Calculated properties

Calculations on C₆HfNb₂Ta₉ in #157 with r2SCAN, intrinsic part, bands filled at 300 K yield a r2SCAN SHC of -1178 ħ/e S/cm. With r2SCAN, intrinsic part, bands filled at 300 K, we obtain for CoSiTa₄ in #65 a r2SCAN SHC of -865 ħ/e S/cm and a SHC for spin along the spin-current direction (r2SCAN) of 259 ħ/e S/cm. Calculations on HfTa2N2 in R-3m with r2SCAN, intrinsic part, bands filled at 300 K yield a r2SCAN SHC of -824 ħ/e S/cm and a SHC for spin along the spin-current direction (r2SCAN) of 180 ħ/e S/cm. With r2SCAN, intrinsic part, bands filled at 300 K, we obtain for BiSc₂Te in #187 a r2SCAN SHC of -114 ħ/e S/cm and a SHC for spin along the spin-current direction (r2SCAN) of 72 ħ/e S/cm. With r2SCAN, intrinsic part, bands filled at 300 K, we obtain for AuHgTe₅ in #160 a r2SCAN SHC of -45 ħ/e S/cm and a SHC for spin along the spin-current direction (r2SCAN) of 152 ħ/e S/cm. With r2SCAN, intrinsic part, bands filled at 300 K, we obtain for BiLa₂Te₃ in #115 a r2SCAN SHC of -156 ħ/e S/cm and a SHC for spin along the spin-current direction (r2SCAN) of 261 ħ/e S/cm. Calculations on Ga₂Pt₃Sb in #63 with r2SCAN, intrinsic part, bands filled at 300 K yield a r2SCAN SHC of 340 ħ/e S/cm and a SHC for spin along the spin-current direction (r2SCAN) of 342 ħ/e S/cm. Calculations on Bi₆PtTe₂ in #164 with r2SCAN, intrinsic part, bands filled at 300 K yield a r2SCAN SHC of 670 ħ/e S/cm and a SHC for spin along the spin-current direction (r2SCAN) of 187 ħ/e S/cm. With r2SCAN, intrinsic part, bands filled at 300 K, we obtain for IrPt₄Se₄ in #14 a r2SCAN SHC of 73 ħ/e S/cm and a SHC for spin along the spin-current direction (r2SCAN) of 347 ħ/e S/cm. Calculations on AuSnTe in #198 with r2SCAN, intrinsic part, bands filled at 300 K yield a r2SCAN SHC of 119 ħ/e S/cm and a SHC for spin along the spin-current direction (r2SCAN) of 118 ħ/e S/cm. Calculations on Mo₃N₄Ta₃ in #99 with r2SCAN, intrinsic part, bands filled at 300 K yield a r2SCAN SHC of 47 ħ/e S/cm. Calculations on GePaSn₂ in #123 with r2SCAN, intrinsic part, bands filled at 300 K yield a r2SCAN SHC of -393 ħ/e S/cm and a SHC for spin along the spin-current direction (r2SCAN) of 86 ħ/e S/cm.